We ran RPBE on interstitial N next to a vacancy of Zr in Al3Zr in Pm-3m (remark: not checked against measurements) and found that its formation energy above that of the most favorable N site, at the Al-rich extreme where the formation energy of a native defect falls to zero is 0.00 eV, its formation energy above that of the most favorable N site, at the Zr-rich extreme where the formation energy of a native defect falls to zero is 0.95 eV and its formation energy relative to the most stable N site, at the midpoint of the chemical potential range is 0.22 eV.